r²SCAN gives Ca5InGa2 (I4/mcm, #140) a formation enthalpy of -0.48 eV atom⁻¹. SCAN gives YScN2 (Pmmm, #47) a formation enthalpy of -2.07 eV atom⁻¹. GGA-PBEsol predicts that Mg8NiPd5Cu2 (P2/m) has a formation enthalpy of -0.45 eV atom⁻¹. SevenNet-0 (machine-learned potential) gives VWAsP (Pmn2_1, #31) a formation enthalpy of -0.49 eV atom⁻¹. rMS-RPBEl predicts that Ba3Hf2MnO9 (P-3m1, #164) has a formation enthalpy of -2.89 eV atom⁻¹. HSE06 predicts that Zr2TiGe2 (P4/mbm) (remark: doubtful: it includes the strain energy of another functional's geometry) has a formation enthalpy of -0.87 eV atom⁻¹. HSE06 predicts that ordered AgInS0.5Se1.5 (C2, #5) has a formation enthalpy of -0.55 eV atom⁻¹. MS-B86bl gives TaW5As6 (Amm2, #38) (remark: doubtful: it includes the strain energy of another functional's geometry) a formation enthalpy of 0.06 eV atom⁻¹. r2SCAN+SOC gives CaPt3Al2 (P6/mmm, #191) (remark: doubtful: it includes the strain energy of another functional's geometry) a formation enthalpy of -1.09 eV atom⁻¹. r2SCAN+D3(BJ)-ATM predicts that an isolated sheet of Hf3VS2Se6 (Cm, #8) (1 layer) (remark: doubtful: it includes the strain energy of another functional's geometry) has a formation enthalpy of -1.35 eV atom⁻¹. r²SCAN predicts that CoPt2Ni3 (P3m1, #156) has a formation enthalpy of -0.01 eV atom⁻¹. GGA-PBEsol gives Ni2GaS3 (Cc) a formation enthalpy of -0.51 eV atom⁻¹. PET-MAD-S 1.6+D3(BJ) (machine-learned potential) predicts that Cu3Al2InSe6 (C2, #5) has a formation enthalpy of -0.56 eV atom⁻¹. HSE06 gives BaRh2In5 (Immm, #71) (remark: doubtful: it includes the strain energy of another functional's geometry) a formation enthalpy of -0.56 eV atom⁻¹. LDA gives Ru4FeGa5 (P4/mmm, #123) (remark: doubtful: it includes the strain energy of another functional's geometry) a formation enthalpy of -0.25 eV atom⁻¹. PET-OMat-S (machine-learned potential) gives MgTl2SiTe4 (I-42m) a formation enthalpy of -0.41 eV atom⁻¹.